{"compound": "zinc blende ZnTe", "system": "Cr at the Zn position (CrZn)", "method": "r²SCAN+rVV10", "distance from the Cr atom to its nearest neighbour, Te (charge +1) [Å]": 2.66, "displacement of the Cr atom from the lattice site (charge +1) [Å]": 0.04, "distance from the Cr atom to its nearest neighbour, Te (charge 0) [Å]": 2.68, "displacement of the Cr atom from the lattice site (charge 0) [Å]": 0.01, "distance from the Cr atom to its nearest neighbour, Te (charge -1) [Å]": 2.69, "displacement of the Cr atom from the lattice site (charge -1) [Å]": 0.03}